First-principles data

MgVO₃ in Cmcm, -1% (010) biaxial strain | HSE06 hybrid DFT | magnetization M 0.20 Bohr magnetons per atom
Mg₂ScNi₉ in R-3m, +2% (0001) biaxial strain | DFT (PBEsol) | magnetization M 0.15 Bohr magnetons per atom
TiFeSb in P6₃mc | SCAN+rVV10 (remark: doubtful) | magnetization M 0.41 Bohr magnetons per atom
CuB₂SiO₆ in R-3 | AM05+SOC | magnetization M 0.10 Bohr magnetons per atom
VMo₃Se₆Te₂ in P3m1 | mBEEF | magnetization M 0.08 Bohr magnetons per atom
NbCo2Pb in Fm-3m | HSE06 hybrid DFT | magnetization M 0.75 Bohr magnetons per atom
Mn2FeGa3 in P4/mmm | DFT-LDA | magnetization M 0.36 Bohr magnetons per atom
Co₅Ir in P4/mmm | DFT-LDA | magnetization M 1.16 Bohr magnetons per atom
Co₂AlIn in P-3m1, with the lattice vectors of Rh₂AlIn | r2SCAN meta-GGA | magnetization M 0.36 Bohr magnetons per atom
Nb₃Mn in P4/nmm | MGGAC (remark: not the ground state) | magnetization M 0.75 Bohr magnetons per atom
CsKUBr₆ in F-43m | PBEsol+U | magnetization M 0.22 Bohr magnetons per atom
Sr₂FeAsO₆ in I4/m, antiferromagnetic order between adjacent (101) planes | r2SCAN meta-GGA | magnetization M 0.00 Bohr magnetons per atom
Cr₂Fe₂PtNi₃ in I4mm | r2SCAN meta-GGA (remark: doubtful: it relaxed to a cell whose proportions differ from the given one's by over 8%) | magnetization M 1.65 Bohr magnetons per atom
TiFeNiGa in F-43m | DFT (PBEsol) (remark: not the ground state; doubtful) | magnetization M 0.19 Bohr magnetons per atom
MgCoIrSn in F-43m, -1.5% (110) biaxial strain | vdW-DF-cx | magnetization M 0.05 Bohr magnetons per atom
Gd₃Pt₂AuIn₃ in P-62m | v2-sregTM | magnetization M 2.39 Bohr magnetons per atom